First-principles data

At the transition-state theory on HSE06-D3(BJ)//r2SCAN+rVV10 with a CCSD(T) cluster correction level, the reaction Cl* + H* → HCl(g) (recombinative desorption) at neighbouring atoms of two dimers in one row (Si-Cl and Si-H) on otherwise H-covered Si(001)-2×1 with its in-plane lattice constant strained by −3.0% (2.22 nm² surface cell) (remark: r2SCAN+rVV10 missed its lab check on barriers; a state with two lone dangling bonds may have a lower, spin-polarized form; the products lie above the transition state; the saddle may be that of another motion) shows a log10 of the rate coefficient for crossing the barrier, in s⁻¹, at 400 °C of -9.0, a log10 of the rate coefficient for crossing the barrier, in s⁻¹, at 600 °C of -3.5, a log10 of the rate coefficient for crossing the barrier, in s⁻¹, at 800 °C of -0.2 and a log10 of the rate coefficient for crossing the barrier, in s⁻¹, at 1000 °C of 2.2. At the transition-state theory on r2SCAN+rVV10 level, the reaction H* + H* → H2(g) (recombinative desorption) at the two atoms of one dimer (Si-H and Si-H) on H-terminated Si(001)-(2×1) with a subsurface Ge neighbour (one atom, just below the reaction site) (2.36 nm² surface cell) (remark: this method missed its lab check on barriers) shows a log10 of the rate coefficient for crossing the barrier, in s⁻¹, at 400 °C of -6.2, a log10 of the rate coefficient for crossing the barrier, in s⁻¹, at 600 °C of -1.7, a log10 of the rate coefficient for crossing the barrier, in s⁻¹, at 800 °C of 1.2 and a log10 of the rate coefficient for crossing the barrier, in s⁻¹, at 1000 °C of 3.1.